Simulation summary

Calculations on HfO2:Zr in the polar orthorhombic phase at 50% cation substitution, the dopants filling adjacent (010) cation planes in turn (stress-free, Hf16Zr16O64 cell, uniform polarization reversal with oxygen crossing the cation planes, through Pbcm) with LDA (remark: not checked against measurements) yield a polarization reversal barrier of 149.3 meV per formula unit, an energy of the switched state relative to the initial state, with the dopant sites unchanged of 0.0 meV per formula unit and a P_s = ΔP/2 along the c axis of 66.9 μC/cm².
Calculations on the reaction Mo(cyclo[CCHCHCHCHCH])* → Mo* + cyclo[CCHCHCHCHCH]* on Si-terminated hexagonal MoSi2(10-11) with r²SCAN+rVV10//rev-vdW-DF2 (remark: the same calculation in rev-vdW-DF2 missed its lab check; the saddle has no imaginary mode on a rigid slab) yield a forward activation barrier from the adsorbed reactant of 1.96 eV.